Computed values

| Crystal | Symmetry | Case | experimental value | Method | Result |
|---|---|---|---|---|---|
| AgPdSn | F4̄3m, cubic | - | - | PBEsol | mean atomic volume 20 A^3/atom |
| DyAgCu4 | F-43m | on the lattice of UAgCu4 | unstrained DyAgCu4 (AuBe5 type, F-43m): saturation moment per atom = 1.47 μB (polycrystal, 4.2 K, extrapolated to infinite field, Faraday magnetization) | r2SCAN | net magnetization 0.8 μB/atom |
| CdHg₃ZnTe₅ | R3m, rhombohedral | - | - | PBEsol | mean atomic volume 33 A^3/atom |
| ScYSe₃ | P2₁/m, monoclinic | - | - | SevenNet-l3i5 (machine-learned potential) | isotropic shear modulus μ (Hill approximation) 18.71 GPa; VRH-averaged elastic modulus E 47.67 GPa; Hill-averaged Poisson ratio 0.274; polycrystalline longitudinal elastic wave velocity vl 3.647 km s⁻¹; transverse sound velocity vt of the polycrystalline aggregate 2.036 km s⁻¹; θD from elastic constants 224.2 K |